Computed values

Task: estimate the r2SCAN+SOC result for Pt₁₀GaSn (space group P1̄, No. 2) (remark: doubtful: it includes the strain energy of another functional's geometry).
Answer: formation energy from the elements -0.2 eV atom⁻¹

Task: estimate the optB88-vdW result for K₂Cd₂SSe₂ (space group C2/m, No. 12).
Answer: electron effective mass 0.20 mₑ